ωB97X-D3(BJ) run on gaseous NbCl4(OiPr)⁻, doublet, anion of: tetrachloro(isopropoxo)niobium finished: highest Hirshfeld spin population among the chlorine atoms = 0.06, Hirshfeld spin on the isopropoxo ligand = -0.01